{"compound": "LaInTe", "space_group": "#129", "method": "DFT (PBEsol)", "density of states within about 0.2 eV of the Fermi level [states/eV per atom]": 0.708, "shear modulus (Hill average) [GPa]": 24.72, "Young's modulus (Hill average) [GPa]": 64.26, "elastic constant C11 [GPa]": 93.61, "elastic constant C12 [GPa]": 67.65, "elastic constant C13 [GPa]": 24.20}